DFT results

Task: estimate the r²SCAN result for SrTbAl4 (space group Imm2).
Answer: average volume per atom 23 Å³/atom

Q: What does VASP (PBEsol with hybrid band edges) give for ZnO doped to 10^16.3 cm⁻³ with lithium and grown at 600 °C in 10^0 bar of hydrogen with the anion chemical potential a fraction 1 of the way from the anion-poor to the anion-rich limit (remark: hydrogen from H2 or its compound with the anion, whichever gives it the lower chemical potential)?
A: The 300 K Fermi level is 0.565 eV, the thermal ionisation energy of the acceptor is 0.400 eV, the log10 of the solubility limit in cm⁻³ is 19.24 and the supersaturation of the dopant is -0.396 eV.